DFT results

## ZnCu2(101) surface (space group Immm, #71)
learned potential, on a structure that it relaxed and DFT didn't results
adsorption energy of H by a learned potential, on a structure that it relaxed and DFT didn't: -0.07 eV
adsorption energy of CH3 by a learned potential, on a structure that it relaxed and DFT didn't: 1.10 eV
adsorption energy of H less that of CH3 by a learned potential, on a structure that it relaxed and DFT didn't: -1.18 eV

## 1 µm thick GaIn3P4 layer with a doping concentration of 3 × 10¹⁶ cm⁻³
DFT-PBEsol results
energy above the binaries: 16.0 meV per atom

## ordered Ga0.5Al0.5Se(11-20) surface (space group R3m, #160)
HSE06, with the vacuum from r²SCAN+rVV10 results
ionisation energy by HSE06: 5.15 eV
electron affinity by HSE06 at the most stable face: 3.41 eV

## Ag2Pd3S (space group P4132, #213)
DFT-r2SCAN results
bulk modulus: 124 GPa

## AlIn3As4 under +2% strain
VASP (HSE06, coarse mesh) results
radiative coefficient B: 0.825 10⁻¹⁰ cm³/s
log10 of the direct hole Auger coefficient Cp: -28.09 cm⁶/s
height of the lowest X or L valley: 0.820 eV

## ThPb4Bi (space group Cmcm)
r²SCAN+rVV10 results
calculated band gap: 0.00 eV

## ordered Na0.5Li1.5Se (space group P-4m2, #115)
r²SCAN+U ΔSCF estimate, scaled to measurement results
estimated energy of Eu²⁺'s lowest 4f-5d absorption: 2.42 eV

## Bi2Pd3Cs(0001) surface (space group P-3m1, #164)
r²SCAN+rVV10 results
work function: 1.74 eV

## NV⁻ in 3C-SiC with side C at (+2, +2, 0)% strain
Our DFT code (PBE, 216 sites) results
zero-field splitting D: 718.4 MHz
rhombic splitting E: 222 MHz
contact coupling a of ¹³C at C1: 47.6 MHz

## tetragonal InAgSe2
DFT-HSE06 results
calculated least direct gap: 0.93 eV
measured: band gap 1.2 eV

## ordered Ba0.5Sr0.5O (space group P4/mmm, #123)
DFT-r2SCAN results
density: 5.51 g/cm³
energy above competing phases: 30 meV/atom
cohesive energy: 5.22 eV/atom

## LaKS2 (space group R-3m, #166)
DFT-r2SCAN results
formation energy: -2.20 eV/atom

## FeBrCl (space group P2221, #17)
r²SCAN+rVV10 results
volume: 26.6 Å³/atom

## AuLiO2 (space group C2/m, #12)
DFT-r2SCAN results
volume: 11.3 Å³/atom

## MoSe2 with Nb impurities at 10^19.6 cm⁻³, grown at 440 °C under conditions corresponding to 0 on a scale from anion-poor (0) to anion-rich (1)
Our DFT code (r²SCAN) results
log10 of the holes per cm³: 19.25
acceptor level: 0.0840 eV
log10 of the solubility per cm³: 19.72
supersaturation: -0.0645 eV

## rock-salt LaSe (space group Fm-3m)
DFT-PBE results
net magnetic moment: 0.00 μB/atom